Simulation summary

DFT-r2SCAN predicts that a Te<sub>Se</sub> center (4-fold site) in chromium titanium selenide Cr<sub>4</sub>TiSe<sub>8</sub> [P-3m1, no. 164] (on 1 of 16 sublattice sites) has a density of states within about 0.4 eV of the Fermi level of 0.304 states/eV per atom, a spin polarisation near the Fermi level of 55.82 %, a net spin moment of the cell of 23.85 μB and a largest spin moment on one atom of 3.149 μB.
HISS gives a neutral Ti-on-Ge antisite in TiVGe [I4/mmm] (30-atom cell) a density of states within about 0.4 eV of the Fermi level of 0.451 states/eV per atom.
DFT-PBEsol gives a Ti<sub>Nb</sub><sup>0</sup> center (site 2 of 5) in TiNb<sub>14</sub>Al intermetallic [P4/mmm, no. 123] (32-atom supercell) a density of states within about 0.4 eV of the Fermi level of 1.213 states/eV per atom.
HISS gives a neutral C vacancy (next to 3 Cr and 3 Ta) in TaCr3Al2C2 [P3m1] (32-atom cell) a density of states within about 0.4 eV of the Fermi level of 0.256 states/eV per atom.
DFT-PBEsol predicts that an aluminum atom occupying an iron lattice site (site 1 of 2) in α-ferrous molybdate (substituted fraction x = 1/4) has a density of states within about 0.4 eV of the Fermi level of 0.324 states/eV per atom, a spin polarisation near the Fermi level of -97.32 %, a net spin moment of the cell of 11 μB and a largest spin moment on one atom of 3.287 μB.
DFT-PBEsol gives a C<sub>i</sub><sup>0</sup> center in Pt<sub>5</sub>Cu intermetallic [P4/mmm, no. 123] (24-atom supercell) a density of states within about 0.4 eV of the Fermi level of 1.150 states/eV per atom.
DFT-r2SCAN gives ZrTa4C3 [P63/mmc] a density of states within about 0.4 eV of the Fermi level of 0.458 states/eV per atom.
N12 predicts that MoCo3Si5 [I-4m2] has a density of states within about 0.4 eV of the Fermi level of 0.324 states/eV per atom.
DFT-PBEsol predicts that a Pd<sub>Ge</sub> center in full-Heusler MnCo<sub>2</sub>Ge (on 1 of 8 sublattice sites) has a density of states within about 0.4 eV of the Fermi level of 0.574 states/eV per atom, a spin polarisation near the Fermi level of 43.67 %, a net spin moment of the cell of 36.69 μB and a largest spin moment on one atom of 2.952 μB.
DFT-PBEsol predicts that a Cr<sub>Fe</sub> center (12-fold site) in iron germanide Fe<sub>2</sub>Ge [P-62m, no. 189] (on 1 of 18 sublattice sites) (remark: doubtful: it relaxed to a cell whose proportions differ from the given one's by over 8%) has a density of states within about 0.4 eV of the Fermi level of 0.882 states/eV per atom, a spin polarisation near the Fermi level of -36.40 %, a net spin moment of the cell of 33.68 μB and a largest spin moment on one atom of 2.288 μB.
DFT-PBEsol gives a Ti<sub>Si</sub> center (4-fold site) in platinum silicide Pt<sub>2</sub>Si<sub>3</sub> [P6<sub>3</sub>/mmc, no. 194] (on 1 of 18 sublattice sites) a density of states within about 0.4 eV of the Fermi level of 0.302 states/eV per atom.
HISS predicts that Mg<sub>3</sub>La<sub>3</sub>AuIn<sub>2</sub> intermetallic [P31m, no. 157] has a density of states within about 0.4 eV of the Fermi level of 0.660 states/eV per atom.
DFT-HSE06 predicts that a neutral Pt vacancy in PtNi4 [I4/m] (30-atom cell) (remark: doubtful: the cells may be in different spin or electronic states, so their differences needn't come from the stated change) has a density of states within about 0.4 eV of the Fermi level of 0.316 states/eV per atom, a spin polarisation near the Fermi level of -35.91 %, a net spin moment of the cell of 23.77 μB and a largest spin moment on one atom of 1.111 μB.
r2SCAN+SOC predicts that the hafnium niobium titanium carbide Hf<sub>3</sub>Nb<sub>3</sub>TiC<sub>7</sub> [Cm, no. 8] has a density of states within about 0.4 eV of the Fermi level of 0.243 states/eV per atom.
GAM predicts that Ti<sub>4</sub>Pd<sub>4</sub>Au<sub>3</sub> intermetallic [I4/mmm, no. 139] has a density of states within about 0.4 eV of the Fermi level of 0.876 states/eV per atom.
r2SCAN+SOC predicts that a C<sub>i</sub><sup>0</sup> center in hafnium tantalum carbide HfTa<sub>2</sub>C<sub>2</sub> [Immm, no. 71] (35-atom supercell) has a density of states within about 0.4 eV of the Fermi level of 0.299 states/eV per atom.